Crystal & Space group & Case & Functional & Remark & Result & measured \\
\hline
GaN & P6_3/mmc, no. 194 & - & DFT-PBE & - & lowest ω_opt(Γ) (< 0 if imaginary) -48.82 cm⁻¹; ⟨ε∞⟩ 9.447; mean long-wavelength refractive index 3.074 & GaN (P63mc): electronic permittivity = 5.35; GaN (hexagonal, P63mc): refractive index = 2.4 \\
Ga3As2Sb & P3m1, no. 156 & - & DFT-PBE & - & lowest ω_opt(Γ) (< 0 if imaginary) 42.73 cm⁻¹ & - \\
2H-SiC & P6_3mc, no. 186 & -0.75% biaxial strain parallel to (0001) & DFT (LDA) & - & lowest ω_opt(Γ) (< 0 if imaginary) 260.1 cm⁻¹ & - \\
ScInO3 & R3c, no. 161 & -1.5% biaxial strain parallel to (0001) & DFT-PBE & - & lowest ω_opt(Γ) (< 0 if imaginary) 134.9 cm⁻¹ & - \\
alpha-BeCl2 & Ibam, no. 72 & - & rVV10 & - & lowest ω_opt(Γ) (< 0 if imaginary) 78.08 cm⁻¹ & - \\
CdHgSnSe4 & I-4, no. 82 & - & PET-OMat-S (machine-learned potential) & - & lowest ω_opt(Γ) (< 0 if imaginary) 39.93 cm⁻¹ & - \\
spinel CdCr2S4 & Fd-3m & - & DFT-PBE & - & lowest ω_opt(Γ) (< 0 if imaginary) 92.38 cm⁻¹ & - \\
Sr2CaMoO6 & Fm-3m, no. 225 & at 4.5 gigapascals & PET-OMat-S (machine-learned potential) & - & lowest ω_opt(Γ) (< 0 if imaginary) -182.4 cm⁻¹ & - \\
Se & P3_121, no. 152 & - & r2SCAN+D3(BJ) & doubtful: it relaxed to a cell whose proportions differ from the given one's by over 8% & lowest ω_opt(Γ) (< 0 if imaginary) 107.8 cm⁻¹ & - \\
ordered Ge1.5Si1.5N4 & C2, no. 5 & under uniaxial strain of +1.6% in the [001] direction & DFT-PBEsol & - & lowest ω_opt(Γ) (< 0 if imaginary) 177.2 cm⁻¹; ⟨ε∞⟩ 5.250 & - \\
BaMgHfTiO6 & Pmmm, no. 47 & - & SevenNet-l3i5 (machine-learned potential) & - & lowest ω_opt(Γ) (< 0 if imaginary) -258.5 cm⁻¹ & - \\
SnSi2CGe2 & P3m1 & - & DFT (LDA) & - & lowest ω_opt(Γ) (< 0 if imaginary) 70.12 cm⁻¹ & - \\
ordered In0.5Ga0.5Se & R3m, no. 160 & +1% biaxial strain parallel to (0001) & PBE+D3(BJ) & - & lowest ω_opt(Γ) (< 0 if imaginary) 46.16 cm⁻¹ & - \\
GeSb2SeTe3 & - & free-standing 2D crystal, in-plane εxx = εyy = +4% & DFT-PBEsol & - & lowest ω_opt(Γ) (< 0 if imaginary) 27.79 cm⁻¹ & - \\
Sc5AlN6 & P-6m2, no. 187 & - & DFT-PBEsol & - & lowest ω_opt(Γ) (< 0 if imaginary) 140.3 cm⁻¹; ⟨ε∞⟩ 7.418; mean long-wavelength refractive index 2.724 & - \\
InGa2As3 & I-4m2 & +2.4% biaxial strain in the (001) plane, other dimensions held & DFT-PBEsol & - & lowest ω_opt(Γ) (< 0 if imaginary) 57.76 cm⁻¹ & - \\